First-principles data

At the HSE level, Cu2In2Te3S (C2) (remark: doubtful: it includes the strain energy of another functional's geometry) shows an energy of mixing from CuInS2 and CuInTe2 in the I-42d structure of 22.13 meV/atom.